First-principles data

orthorhombic SiP<sub>2</sub> in Pnma, O incorporated on the P sublattice (site 1 of 4), 1/32 substitution
functional: r2SCAN+D3(BJ)
a: 10.02 angstrom
unit cell dimension b: 3.415 angstrom
cell length c: 13.94 angstrom
doped-site bond distance d<sub>avg</sub>, averaged over the 3 nearest neighbours: 1.865 angstrom
volume change per atom: -2.097 %

WMo2Si6 in Fmmm
functional: r²SCAN
a: 4.534 angstrom
unit cell dimension b: 7.813 angstrom
cell length c: 13.60 angstrom
calculated density: 7.505 g/cm3
mean nearest-neighbour (NN) spacing: 2.584 angstrom
shortest interatomic distance: 2.574 angstrom

NaGaO2, (010) film, about 7 Å thick
functional: PBEsol
a: 5.309 angstrom
unit cell dimension b: 5.533 angstrom
mean nearest-neighbour (NN) spacing: 1.906 angstrom
height difference Δz between the highest and lowest atoms: 5.959 angstrom

Ba<sub>3</sub>Ta<sub>2</sub>O<sub>7</sub> in I4/mmm
functional: r²SCAN
a: 4.082 angstrom
cell length c: 21.66 angstrom

Nb<sub>6</sub>C<sub>3</sub>N in R3, B incorporated on the C sublattice (site 1 of 3), 1/12 substitution
functional: r²SCAN
a: 5.444 angstrom
cell length c: 15.10 angstrom
doped-site bond distance d<sub>avg</sub>, averaged over the 6 nearest neighbours: 2.243 angstrom
volume change per atom: 0.464 %

fergusonite LuTaO<sub>4</sub> in C2/c, P incorporated on the O sublattice (4-fold site), 3.12% P-doped
functional: r²SCAN
a: 6.942 angstrom
unit cell dimension b: 10.93 angstrom
cell length c: 5.046 angstrom
mean dopant–nearest-neighbour distance: 2.348 angstrom
volume change per atom: 2.805 %

Cu in C2/m, substitutional Fe dopant (site 1 of 2), 1/27 substitution
functional: r²SCAN
a: 4.378 angstrom
unit cell dimension b: 2.528 angstrom
cell length c: 6.395 angstrom
doped-site bond distance d<sub>avg</sub>, averaged over the 12 nearest neighbours: 2.538 angstrom
volume change per atom: 0.478 %

weberite Na<sub>2</sub>NiFeF<sub>7</sub>, In incorporated on the Ni sublattice, 1/4 substitution
functional: r²SCAN
remark: not the ground state
a: 7.323 angstrom
unit cell dimension b: 10.35 angstrom
cell length c: 7.437 angstrom
doped-site bond distance d<sub>avg</sub>, averaged over the 6 nearest neighbours: 2.054 angstrom
volume change per atom: 2.815 %

Mg<sub>5</sub>Sn<sub>2</sub> in C2/c
functional: r²SCAN
a: 9.644 angstrom
unit cell dimension b: 14.06 angstrom
cell length c: 6.269 angstrom

LiTlPb<sub>2</sub>O<sub>6</sub> in R3
functional: r²SCAN
a: 5.587 angstrom
cell length c: 14.64 angstrom

ilmenite-type ZnTiO<sub>3</sub> in R-3, Au incorporated on the Zn sublattice, 1/8 substitution
functional: r²SCAN
a: 5.100 angstrom
cell length c: 14.07 angstrom
doped-site bond distance d<sub>avg</sub>, averaged over the 6 nearest neighbours: 2.264 angstrom
volume change per atom: 2.613 %

Sr<sub>8</sub>AsP<sub>5</sub> in I-4, Ca incorporated on the Sr sublattice (site 1 of 2), 12.5% Ca-doped
functional: r²SCAN
a: 9.244 angstrom
cell length c: 9.212 angstrom
doped-site bond distance d<sub>avg</sub>, averaged over the 9 nearest neighbours: 3.311 angstrom
volume change per atom: -1.983 %

MgVO<sub>3</sub> in Cmcm, N incorporated on the O sublattice (2-fold site), 1/24 substitution
functional: HSE06
a: 5.260 angstrom
unit cell dimension b: 10.07 angstrom
cell length c: 5.217 angstrom
mean dopant–nearest-neighbour distance: 1.566 angstrom
volume change per atom: 0.061 %

brownmillerite-type Ca<sub>2</sub>Al<sub>2</sub>O<sub>5</sub>, Mo incorporated on the Al sublattice (6-fold site), 1/8 substitution
functional: HSE06
a: 14.25 angstrom
unit cell dimension b: 5.550 angstrom
cell length c: 5.301 angstrom
doped-site bond distance d<sub>avg</sub>, averaged over the 6 nearest neighbours: 2.084 angstrom
volume change per atom: 3.221 %

BeZnS<sub>2</sub> in Pmc2<sub>1</sub>
functional: HSE06
a: 3.604 angstrom
unit cell dimension b: 6.318 angstrom
cell length c: 5.962 angstrom
calculated density: 3.389 g/cm3
mean nearest-neighbour (NN) spacing: 2.167 angstrom
shortest interatomic distance: 2.100 angstrom

LaOAt, Se incorporated on the O sublattice in a sheet, 1/8 substitution
functional: HSE06
a: 4.269 angstrom
height difference Δz between the highest and lowest atoms: 6.546 angstrom
doped-site bond distance d<sub>avg</sub>, averaged over the 4 nearest neighbours: 2.716 angstrom
per-atom area change ΔA/A<sub>0</sub>: 4.745 %